r2SCAN+rVV10 predicts that SiH2(NEt2)2 adsorbed on bare Ti(0001) (coverage 0.64 per nm², reacted: split into SiC8H20N2 (on Ti) and 2 × H (on Ti), 1 Si-H and 1 C-H bonds opened) (remark: the slab's magnetism is unchecked; the slab's magnetism is probably much exaggerated; some Bader basins are ill defined) has a net Bader charge of the original adsorbate species of -2.92 e.

r2SCAN+rVV10 gives the ClF3 adsorption complex on clean Ta(110) (coverage 0.81 per nm², reacted: split into Cl (on Ta) and 3 × F (on Ta), 3 Cl-F bonds opened) a net Bader charge of the original adsorbate species of -3.07 e and an adsorbate-induced work-function shift, Δφ of -0.31 eV.